compound & symmetry & system & lab value & method & result \\
\hline
TaVO$_5$ & Pnma & Sn$_\text{V}$, 1 in 4 & - & r²SCAN & lattice parameter a 12.01 Å; b-axis lattice constant 5.602 Å; c lattice constant 7.059 Å; mean dopant-site bond length (CN = 4) 1.907 Å; relative change in volume per atom 2.660 % \\
Sc$_2$S$_2$Se & Immm & - & - & r²SCAN & lattice parameter a 3.763 Å; b-axis lattice constant 5.113 Å; c lattice constant 11.86 Å \\
Mg2SiO4 & Fddd & - & Mg2SiO4 (forsterite, Pnma): density = 3.22 g/cm³ (theoretical density) & HSE & lattice parameter a 5.845 Å; b-axis lattice constant 9.298 Å; c lattice constant 10.75 Å; density 3.200 g/cm3; average nearest-neighbor distance 1.733 Å; shortest interatomic distance d$_{min}$ 1.629 Å \\
La$_2$W$_2$O$_9$ & P-1 & Se$_\text{W}$ (5-fold site), 1 in 4 & - & HSE & lattice parameter a 7.179 Å; b-axis lattice constant 6.901 Å; c lattice constant 7.794 Å; mean dopant-site bond length (CN = 5) 1.727 Å; relative change in volume per atom 0.717 % \\
Ca8La2Y6Te15S & Cm & - & - & r²SCAN & lattice parameter a 15.25 Å; b-axis lattice constant 8.810 Å; c lattice constant 15.45 Å \\
CaSnP$_2$O$_8$ & C2/m & Pb$_\text{Sn}$, 1 in 4 & - & HSE & lattice parameter a 8.090 Å; b-axis lattice constant 5.291 Å; c lattice constant 7.251 Å; mean dopant-site bond length (CN = 6) 2.136 Å; relative change in volume per atom 1.057 % \\
Y$_5$Au$_2$Sb & I4/mcm & Li$_\text{Au}$, 1 in 8 & - & r²SCAN & lattice parameter a 8.085 Å; c lattice constant 13.05 Å; mean dopant-site bond length (CN = 9) 3.107 Å; relative change in volume per atom 0.251 % \\
In3Ga2P3Sb2 & Cm & Al substituting for Ga (next to 2 P and 2 Sb), 1 in 6 & - & r²SCAN & lattice parameter a 13.99 Å; b-axis lattice constant 4.229 Å; c lattice constant 10.34 Å; mean dopant-site bond length (CN = 4) 2.520 Å; relative change in volume per atom 0.041 % \\
NbMnAu2 & P4/mmm & - & - & GGA-PBEsol & lattice parameter a 2.839 Å; c lattice constant 7.996 Å \\
RuIr$_3$Si$_2$ & Pmc2$_1$ & Ni$_\text{Si}$ (10-fold site), 25% Ni & - & r²SCAN & lattice parameter a 4.007 Å; b-axis lattice constant 7.582 Å; c lattice constant 5.218 Å; mean dopant-site bond length (CN = 10) 2.602 Å; relative change in volume per atom -0.843 % \\
AgCuCdSiSe$_4$ & I-4 & Zn$_\text{Cd}$, 1 in 4 & - & r²SCAN & lattice parameter a 5.772 Å; c lattice constant 11.35 Å; mean dopant-site bond length (CN = 4) 2.544 Å; relative change in volume per atom -1.335 % \\
Fe$_3$Ni$_2$ & Pmna & - & - & r²SCAN & lattice parameter a 4.084 Å; b-axis lattice constant 2.456 Å; c lattice constant 11.36 Å; density 8.303 g/cm3; average nearest-neighbor distance 2.370 Å; shortest interatomic distance d$_{min}$ 2.313 Å \\
Sc$_3$BC$_3$ & P4/mmm & - & - & r²SCAN & lattice parameter a 3.338 Å; c lattice constant 7.743 Å \\
Li3PSe4 & Pmn21 & - & - & GGA-PBEsol & lattice parameter a 8.126 Å; b-axis lattice constant 6.856 Å; c lattice constant 6.491 Å; density 3.377 g/cm3; average nearest-neighbor distance 2.320 Å; average Se nearest-neighbor distance 2.215 Å \\
Hf2Sn2S5Se3 & P3m1 & - & - & r2SCAN+D3(BJ) & lattice parameter a 3.696 Å; c lattice constant 24.13 Å \\
NiAu$_4$ & I4/m & - & - & r²SCAN & lattice parameter a 6.422 Å; c lattice constant 3.925 Å; density 17.37 g/cm3; average nearest-neighbor distance 2.795 Å; shortest interatomic distance d$_{min}$ 2.795 Å \\
HfZr$_2$TiS$_8$ & P-3m1 & O$_\text{S}$ (site 1 of 4), 1 in 24 & - & r2SCAN+D3(BJ) & lattice parameter a 3.582 Å; c lattice constant 23.24 Å; mean dopant-site bond length (CN = 3) 2.096 Å; relative change in volume per atom -1.005 % \\
Hg2Zn4SeTe5 & P3m1 & Au substituting for Zn (site 1 of 4), 1 in 12 & - & r²SCAN & lattice parameter a 4.359 Å; c lattice constant 21.74 Å; mean dopant-site bond length (CN = 4) 2.722 Å; relative change in volume per atom 0.052 % \\
B2 RhAl & Pm-3m & Ti substituting for Rh, 1 in 16 & - & r²SCAN & lattice parameter a 2.991 Å; mean dopant-site bond length (CN = 8) 2.642 Å; relative change in volume per atom 1.336 % \\
LaBrI$_2$ & - & Se$_\text{Br}$ in a sheet, 1 in 8 & - & HSE & lattice parameter a 4.375 Å; b-axis lattice constant 9.950 Å; vertical height h between the lowest and highest atoms 4.183 Å; mean dopant-site bond length (CN = 2) 2.967 Å; relative change in area per atom -0.311 % \\
Ti3Cu2Al & P4/mmm & Pt substituting for Cu, 1 in 8 & - & r²SCAN & lattice parameter a 2.797 Å; c lattice constant 11.36 Å; mean dopant-site bond length (CN = 12) 2.744 Å; relative change in volume per atom 0.816 % \\
Ba$_3$Rh$_2$BiO$_9$ & P-3m1 & - & - & r²SCAN & lattice parameter a 5.854 Å; c lattice constant 7.207 Å \\
Pb2AlNbO6 & Fm-3m & Sn substituting for Pb, 1 in 8 & - & HSE & lattice parameter a 7.848 Å; mean dopant-site bond length (CN = 12) 2.797 Å; relative change in volume per atom 0.724 % \\
LaPd$_6$In & P4/mmm & Hg$_\text{In}$, 1 in 4 & - & r²SCAN & lattice parameter a 4.152 Å; c lattice constant 8.036 Å; mean dopant-site bond length (CN = 12) 2.868 Å; relative change in volume per atom 0.164 % \\